Formula, System, Method, As-H distance at the transition state (a bond that the reaction forms) [Å], Arsenic–hydrogen separation in the transition state for the bond that breaks [Å], Arsenic–gallium separation in the transition state for the bond that breaks [Å], Lower limit on the imaginary-mode frequency ν_i at the saddle point [1/cm]
bare GaAs(110), "etch step *AsH2 + *AsH → *As + AsH3(g) (AsH3 forming from AsH2 and a neighbouring AsH; once the site has reacted with 3 HBr), 1.35 nm² cell", r2SCAN+rVV10, 1.76, 1.85, 2.47, 565